Calculated properties

When a Ga atom (bonded to 5 O; to 6 O without the defect; 3.74 Å from the defect) at an O vacancy (charge 0; the missing O was bonded to 1 In and 2 Ga; nearest metals Ga at 1.6 Å, Ga at 1.8 Å, In at 2.2 Å, Ga at 3.2 Å and Ga at 3.5 Å) in a-InGaO (In:Ga = 1:2) is calculated with DFT-r2SCAN (remark: not checked against measurements; a learned potential made the glass; with the core hole its sign may differ), the initial-state Ga 1s core-level binding energy shift relative to the Ga average in the defect-free film is 0.43 eV and the ΔEB(Ga 1s, initial state) with respect to the same site in the defect-free cell is 0.32 eV.
We ran ωB97M-V/SMD//B3LYP-D4 on the aqueous reaction SiF3-NH2 + F⁻ (Si–N cleavage, SiN_x cluster model) (3 extra explicit H2O, [etchant] = 1 M, associative pathway) (remark: this method missed its lab check; rough, as its top isn't a saddle; ωB97M-V's Si-N barriers are far below those from measured etch rates) and found that its overall free-energy barrier ΔG‡ (25 °C, largest climb from the reactants or any earlier minimum) is 39.2 kJ mol⁻¹ and its per-bond log10 TST rate (rate in s⁻¹) for 1 M etchant at T = 25 °C is 5.9.
When an O vacancy in a stack of monoclinic HfO2(010) between TiN(001) electrodes with 3.7 more O per nm² (6.7 Å from the electrode's outer plane at interface 2, in the monoclinic HfO2, at a site bonded to 3 Hf, 9.4×10¹³ per cm²) is calculated with LAK (remark: one site in one model), the defect charge q for the Fermi level at that of the electrode is 2 e and the Bader electron transfer from the defect to the electrode is 1.10.
We ran DD-r2SCAN on Sr on Hf's site in monoclinic HfO2 (space group P21/c) (net spin 2 μB at charge +2 and 1 μB at charge +1, in a metastable form at charge +1) (remark: such values missed their lab check) and found that its classical (Franck-Condon) emission energy for radiative electron capture at charge +2 is 4.17 eV.
We ran DFT-r2SCAN on one impact of a neutral 14.3 eV Xe atom on clean Pt(111) (angle to normal: 45°, impact parameters: 1.63 Å and 1.95 Å (two top-layer Pt atoms), slab temperature: 0 K, time: at max. force on projectile) (remark: not checked against measurements; one trajectory, not a mean) and found that its potential energy U, with U = 0 for the slab at rest and the projectile infinitely far away is 4.99 eV.
When monoclinic (P21/c) Hf0.5Zr0.5O2 with La on 6.25% and Si on 3.12% of cation sites and compensating vacancies on 1.56% of O sites (unstressed, disorder represented by a single Zr15Hf14La2SiO63 quasirandom cell) is calculated with DFT-r2SCAN (remark: not checked against measurements), the energy relative to the polar orthorhombic Pca2_1 phase is -32.6 meV per formula unit.
We ran r2SCAN + Boltzmann transport with a constant relaxation time on body-centered cubic Li (r2SCAN-optimized geometry) (remark: this method missed its lab check on Hall coefficients for a constant mean free path) and found that its ordinary RH at 295 K (low-field limit, negative if electron-like) is -1.27 ×10⁻¹⁰ m³/C.
When the reaction O-H* + HfCpCl3 → O-Hf(C5H5)Cl2* + HCl (HfCpCl3 = trichloro(cyclopentadienyl)hafnium) on amorphous Al2O3 surface bearing 7.2 OH groups per nm² (in-plane cell area 1.11 nm²) is calculated with rev-vdW-DF2//r2SCAN+rVV10 (remark: r2SCAN+rVV10 missed its lab check on barriers; a higher saddle may lie on the way; a lower path may exist; includes a surface proton's move; one patch of a glass that a learned potential made; other bonds change too; the slab has a lower form), the ETS − EIS, with the adsorbed state as initial state (IS) is 0.81 eV.
When the gas-phase ion-pair formation e⁻ + iPr-amd → CH3CNCH(CH3)2⁺ + NiPr⁻ + e⁻ (parent molecule: the neutral radical of the N,N'-diisopropylacetamidinato ligand) is calculated with r2SCAN-D4//ωB97X-D3(BJ) (remark: not checked against measurements), the thermodynamic energy threshold E_thr at 0 K is 8.58 eV.
We ran rev-vdW-DF2 on Mo(NMe2)4 adsorbed on bare β-Mo2N(001) (not dissociated, surface concentration 0.69E14 cm-2) (remark: the same calculation in r2SCAN+rVV10 missed its lab check; the surface is metastable, as it has a lower form) and found that its adsorption energy E_ads (negative = exothermic) is -3.84 eV.
When the aqueous conversion of [Ni(CH3S)(H2O)5]⁺ (octahedral, triplet, ligand bound by 1 thiol S) to [Ni(CH3S)(H2O)4]⁺ (trigonal bipyramidal, triplet, ligand bound by 1 thiol S) (balanced by liquid water; ligand, in any protonation state: methanethiolate) is calculated with ωB97M-V/SMD//B3LYP-D4 with no outer waters (remark: not checked against measurements), the standard Gibbs energy change at 25 °C is 12.0 kJ mol⁻¹.
We ran HSE06 on r2SCAN geometries on an O atom (bonded to 3 In; 3.95 Å from the defect) at interstitial H (charge -1; as H on metal; nearest metals Ga at 1.5 Å, Ga at 2.6 Å, Ga at 2.9 Å, In at 2.9 Å and In at 3.3 Å) in amorphous In-Ga oxide (In:Ga = 2:1) (remark: such values missed their lab check; a learned potential made the glass; usually not the lowest form at this charge; includes a lasting rearrangement of the glass) and found that its C_Q (e²qQ/h) of ¹⁷O is 5.36 MHz.
We ran RPBE//rev-vdW-DF2 on L12 TiZn3 (space group Pm-3m, No. 221) (remark: not checked against measurements) and found that its ΔfH at T = 298 K within the harmonic approximation is -0.181 eV atom⁻¹.
We ran DFT-r2SCAN on a missing P atom (VP) in zinc-blende InP (charge +1, atom: P with 4 In at 2.52 to 2.59 Å, 4.2 Å from the defect) (remark: the vacancy's electrons may be shared out unevenly) and found that its ground-state Bader charge of P is -0.81 e and its change in P Bader charge relative to the perfect crystal is 0.01 e.
When TiO2 in the anatase structure (pseudomorphic (112) layer, biaxial strain ε∥ = +0.5%, C2/c, indexed on the ideal anatase cell with b ≥ a) is calculated with DFT-PBEsol (remark: the same calculation in r2SCAN+rVV10 missed its lab check; r2SCAN+rVV10 missed a lab check of how strain shifts anatase's soft mode), the soft-mode frequency along the a axis is 222 cm⁻¹, the soft-mode wavenumber along b is 222 cm⁻¹, the soft-mode frequency along the c axis is 323 cm⁻¹, the soft-mode dielectric strength normalised to the sum over all polar phonons (E ∥ a) is 0.43, the soft-mode dielectric strength normalised to the sum over all polar phonons (E ∥ b) is 0.43 and the c-axis soft-mode contribution normalized to the c-axis ionic dielectric constant is 1.
We ran transition-state theory on rev-vdW-DF2//r2SCAN+rVV10 on tricarbonyl(trimethylenemethane)ruthenium adsorbed on a full inhibitor layer of N,N-dimethylaniline (bound by PhNMe2 → C8H10N* + ½ H2; 2.2 per nm²) on TiN(100) (clean surface) (surface cell area 1.78 nm², p = 10 Pa) (remark: not checked against measurements; its electronic state is in doubt; with estimated vibrations) and found that its log10 θeq of the intact molecule at 250 °C, neglecting reactions is -9.8.
When Zr3NiO (space group Cmcm) (r2SCAN structure, axes a < c < b) is calculated with LAK + Boltzmann transport with a constant mean free path (remark: not checked against measurements), the orbital magnetoresistance with the field perpendicular to the current (three-axis average, field × mean free path = 100 T nm) is 1.2 %, the orbital magnetoresistance with the field perpendicular to the current (three-axis average, field × mean free path = 1000 T nm) is 30 %, the relative resistivity change from orbital motion in a longitudinal magnetic field, averaged over three axes at Bℓ = 100 T nm is 0.53 % and the relative resistivity change from orbital motion in a longitudinal magnetic field, averaged over three axes at Bℓ = 1000 T nm is 7.1 %.
When a Cr-for-Ga substitution (CrGa) in InGaZnO4 (space group P2/m, No. 10) (Ga and Zn ordered in rows, charge +1, spin 1, about Cs symmetry, nucleus: In with 6 O at 2.14 to 2.23 Å, 3.61 Å from the atom with the most spin, mean of 2 alike) is calculated with r2SCAN on HSE06 geometries, the spin-up minus spin-down electron count in the atom's Voronoi cell is 0.003 electrons.
We ran RPBE ΔSCF on r2SCAN+rVV10 geometries on a surface Ru atom (bonded to 6 Al and 4 Ru, and to C and Al of the adsorbate; 0.1 Å above the adsorbate-free surface's top heavy atom) beside reacted AlMe2(OiPr) (split into C4H10AlO (on Al and Ru) and CH3 (on Ru)) on pristine RuAl (110) facet (adsorbed at an areal density of 1.00/nm²) (remark: its lab check passed, but had no case like this; its calibration, in a metal, may not carry over; other products may be lower) and found that its Ru 3d5/2 core-level binding energy (CLBE, Fermi-level reference, aligned to one measured peak) is 278.91 eV.
When the splitting of GeF3-OSiH3 (model cluster for the oxide of SiGe) at its Ge–O bond by HF together with H3O⁺ in aqueous medium (associative route in 1 M pre-associated etchant with 3 extra explicit solvent waters) is calculated with ωB97M-V/SMD//B3LYP-D4 (remark: this method missed its lab check; rough, as its top isn't a saddle), the overall free-energy barrier ΔG‡ (25 °C, largest climb from the reactants or any earlier minimum) is 41.9 kJ mol⁻¹ and the common logarithm of the transition-state theory (TST) rate per bond per second with 1 molar pre-associated etchant at 25 °C is 5.4.
When CH3C(CH3)O adsorbed on W(110) is calculated with optB88-vdW//rev-vdW-DF2 (remark: the same calculation in rev-vdW-DF2 missed its lab check on binding energies), the harmonic free energy of adsorption at 10 Pa and 200 °C is -0.59 eV, the harmonic free energy of adsorption at 10 Pa and 300 °C is -0.31 eV and the harmonic free energy of adsorption at 10 Pa and 400 °C is -0.02 eV.
When a Ga-for-Sn substitution (GaSn) in rutile SnO2 (charge 0, spin 1/2, about C2v symmetry, nucleus: Ga with 6 O at 1.90 to 2.20 Å, part of the defect, 2.2 Å from the atom with the most spin) is calculated with r2SCAN on HSE06 geometries (remark: the isotropic part lacks core polarization; in a test radical the isotropic part was over 25% off the all-electron value), the isotropic hyperfine parameter a(⁶⁹Ga) is -34.1 MHz and the anisotropic part (A∥ − a_iso)/2 of the ⁶⁹Ga hyperfine interaction is 0.34 MHz.
We ran r2SCAN+rVV10 on the reaction O-H* + HfCl4 → O-HfCl3* + HCl on β-Si3N4(0001) surface terminated with 6.0 OH nm⁻² and 6.0 NH nm⁻² (in-plane cell area 1.50 nm²) (remark: not checked against measurements; the slab has a lower form) and found that its reaction energy before product desorption, relative to the separated reactants is -0.14 eV, its overall energy change of reaction from isolated reactants to isolated products is 0.27 eV, its reaction energy from the separated reactants to the separated products, with the surface annealed is -0.07 eV and its desorption energy of the gaseous by-product is 0.41 eV.
We ran DFT-r2SCAN on InGaZnO4 (R3m) containing 3.1×10²¹ cm⁻³ of W_Ga defects (25% of Ga sites) (crystalline, Ga and Zn in distinct layers, ordered neutral dopants, lattice constants fixed at pristine r2SCAN values, dopant site symmetry m, SOC neglected) (remark: not checked against measurements; another form is close in energy, and other methods may prefer it; its carriers are neither clearly free nor bound; the conduction band edge is ill-defined) and found that its doping-induced shift of the lowest sublevel of the split conduction band edge (majority spin) is -0.257 eV, its share of spectral weight held by the lowest level resulting from the splitting of the majority-spin CBM is 76 %, its energy shift upon doping of the second-lowest majority-spin level of the split conduction band minimum is 0.982 eV and its spectral weight of the second-lowest level into which the conduction band edge splits (majority spin) is 13 %.
We ran DFT-HSE06 on P42/nmc tetragonal Hf0.5Zr0.5O2, Tb on 12.5% of cation sites, compensating O vacancies on 3.12% of O sites (unstressed, disorder represented by a single Hf14Zr14Tb4O62 quasirandom cell) (remark: not checked against measurements; the tetragonal cell is distorted, and is tetragonal only on average; nearer to cubic than to tetragonal) and found that its min(apc, bpc, cpc) is 5.126 Å, its second-longest pseudocubic lattice parameter is 5.138 Å and its longest pseudocubic lattice constant is 5.140 Å.
When BaRh2Ge2 (space group I4/mmm, No. 139) (r2SCAN-optimized geometry) is calculated with PBEsol + Boltzmann transport with a constant mean free path (remark: not checked against measurements), the orbital magnetoresistance with the field perpendicular to the current (three-axis average, field × mean free path = 100 T nm) is 0.80 %, the orbital magnetoresistance with the field perpendicular to the current (three-axis average, field × mean free path = 1000 T nm) is 21 %, the relative resistivity change from orbital motion in a longitudinal magnetic field, averaged over three axes at Bℓ = 100 T nm is 0.24 % and the relative resistivity change from orbital motion in a longitudinal magnetic field, averaged over three axes at Bℓ = 1000 T nm is 6.2 %.
When a surface Si atom (bonded to 3 Si, and to C of the adsorbate; 0.3 Å below the adsorbate-free surface's top heavy atom) beside reacted AlHMe2 (split into CH4Al (on Si) and CH3 (on Si)) on bare Si(100) p(2×2) surface with tilted dimers (adsorbed at an areal density of 0.85/nm²) is calculated with HSE06 ΔSCF on r2SCAN+rVV10 geometries (remark: its lab check passed, but had no case like this; other products may be lower), the silicon 2p3/2 ionisation energy referred to the adsorbate-free surface's vacuum level after calibration against a single measured line is 104.19 eV and the Si 2p3/2 BE shift from the substrate signal is -0.10 eV.
When gaseous ZrMeF (name: fluoro(methyl)zirconium) is calculated with ωB97M-V//ωB97X-D3(BJ) (remark: not checked against measurements; a ground state's spin is unsure), the IE_v is 6.75 eV, the IE_ad is 6.58 eV, the EA (vertical) is 0.81 eV and the EA_ad is 0.89 eV.
When C2H6 on OH-terminated hexagonal La2O3(0001) with 10.0 OH per square nanometre (not dissociated, surface concentration 0.83E14 cm-2) is calculated with r2SCAN+rVV10 (remark: not checked against measurements; one of several forms of this termination; the surface is metastable, as it has a lower form), the adsorption energy E_ads (negative = exothermic) is -0.34 eV.
We ran rev-vdW-DF2 on adsorbed CH3CH(C)NCHC on Ni(111) and found that its d_min(C–Ni), adsorbate C to surface Ni is 1.84 Å, its maximum C–C bond distance in the adsorbate is 1.54 Å and its r_max(C–N), adsorbate-internal bonds is 1.46 Å.
When the gas-phase reaction LaCp3(AsH3) → LaCp3 + AsH3 is calculated with a collision-limit estimate on r2SCAN-D4//PBE0-D3(BJ) (remark: not checked against measurements; at the collision or kT/h limit), the upper bound on log10(k∞/s⁻¹) at 300 °C is 13.1.
When SiCl3F(ads) → SiCl3(ads) + F(ads) on Si-terminated tetragonal WSi2(112) is calculated with harmonic transition-state theory on r2SCAN+rVV10//rev-vdW-DF2 (remark: the same calculation in rev-vdW-DF2 missed its lab check on barriers; a lower path, on which other bonds change too, may exist; only an estimate, as no saddle converged), the log10 of the forward rate constant in s⁻¹ at 200 °C is 3.1, the log10 of the forward rate constant in s⁻¹ at 300 °C is 4.7, the log10 of the forward rate constant in s⁻¹ at 400 °C is 5.8, the log10 kb (s⁻¹ per site, unit coverages) at 300 °C is -7.3 and the log10 of the reactive sticking probability at 300 °C is -8.2.